DFT results

* BiMn2Se4 (space group Cmcm, #63): DFT (r2SCAN) site moments (Bi) 0.10 μB, site moments (Mn) 4.15 μB
* Au5Sn2Sb2 (space group C2/m): r2SCAN+rVV10 electrons per atom (filled shells, Sb 5s) 1.8, band centre from the Fermi level (filled shells, Sb 5s) -9.53 eV, electrons per atom (filled shells, Sb 5p) 3.4, band centre from the Fermi level (filled shells, Sb 5p) -3.82 eV
* CaCoF4 (space group Cmmm, #65): r2SCAN+U energy above hull 61 meV/atom, density 3.54 g/cm³
* RbCaBrCl2 (space group P4/mmm, #123): r2SCAN+rVV10 shifted to the HSE06 gap refractive index at long wavelengths 1.65, electronic permittivity 2.73, refractive index at 589 nm 1.68, birefringence at long wavelengths 0.012, birefringence at 589 nm 0.014, Abbe number 41
* Sr2MgGeN (space group P4/mmm, #123): DFT (r2SCAN) mean Bader charge (Sr) 1.35 e, mean Bader charge (Mg) 1.53 e, mean Bader charge (Ge) -1.95 e, mean Bader charge (N) -2.27 e
* AlNpF6 (space group Fm-3m, #225): DFT (r2SCAN) nearest neighbours (Al–F) 1.81 Å, nearest neighbours (Np–F) 2.31 Å
* LaMgPt2Si2 (space group P-3m1, #164): DFT (r2SCAN) mean Bader basin volume (La) 21.7 Å³, mean Bader basin volume (Mg) 5.2 Å³, mean Bader basin volume (Pt) 26.4 Å³, mean Bader basin volume (Si) 16.4 Å³
* Ca2TiPt3Ge4 (space group P-4m2, #115): DFT (r2SCAN) volume 18.9 Å³ per atom
* C15H24Cl2FeN24O8 (space group R3, #146): r2SCAN+rVV10 shear modulus 4.0 GPa, Young's modulus 11.2 GPa, Poisson ratio 0.38, density 1.87 g/cm³, hydrostatic bulk modulus 15.1 GPa, universal anisotropy index 1.3
* AgCoTe4 (space group C2/m, #12): r2SCAN+rVV10 colour CIELAB (L*) 82, colour CIELAB (a*) -2, colour CIELAB (b*) 4, colour CIELAB (C*) 5
* Ag2BiGeS4 (space group Pmn21, #31): hybrid DFT (HSE06) calculated band gap 0.00 eV
* Na2CaTiO4 (space group I-42m): DFT (r2SCAN) mean Bader charge (Na) 0.86 e, mean Bader charge (Ca) 1.57 e, mean Bader charge (Ti) 2.19 e, mean Bader charge (O) -1.37 e